Simulation summary

Calculations on CsKP2O4 (space group C2) with HSE yield a calculated smallest direct gap of 4.052 eV.
With HSE, we obtain for SrZnF4 (space group I41/a) a calculated smallest direct gap of 7.501 eV.